Formula & Space group & experiment & Functional & Result \\
\hline
Cs₃Ir₂O₈ & R3̄m & - & DFT (r2SCAN) & density 5.46 g/cm³; energy above competing phases 79 meV/atom; cohesive energy 4.09 eV/atom; states at Fermi level 0.59 per eV per atom \\
CdBiAs & C2/m & - & r2SCAN+rVV10 & density 8.41 g/cm³; energy above competing phases 143 meV/atom; cohesive energy 2.27 eV/atom; states at Fermi level 0.16 per eV per atom \\
zinc-blende gallium(III) arsenide & - & density = 5.3165 g/cm³ (300 K), cohesive energy = 3.34 eV per atom (zincblende) & DFT (r2SCAN) & density 5.28 g/cm³; energy above competing phases -454 meV/atom; cohesive energy 3.31 eV/atom \\
FeSi-type RhSn & - & - & DFT (r2SCAN) & density 10.73 g/cm³; energy above competing phases 26 meV/atom; cohesive energy 4.77 eV/atom; states at Fermi level 0.22 per eV per atom \\
Pd₂SnSb & P6̄m2 & - & DFT (r2SCAN) & density 9.25 g/cm³; energy above competing phases -5 meV/atom; cohesive energy 3.95 eV/atom; states at Fermi level 0.35 per eV per atom \\
Sr₂Au₃Bi & Fmmm & - & DFT (r2SCAN) & density 9.72 g/cm³; energy above competing phases 34 meV/atom; cohesive energy 3.48 eV/atom; states at Fermi level 0.30 per eV per atom \\
Cu₄Ga & I4/m & - & DFT (r2SCAN) & density 8.96 g/cm³; cohesive energy 3.76 eV/atom; states at Fermi level 0.291 per eV per atom \\
KZnAs & P6₃/mmc & - & r2SCAN+rVV10 & density 3.87 g/cm³; energy above competing phases -100 meV/atom; cohesive energy 2.48 eV/atom \\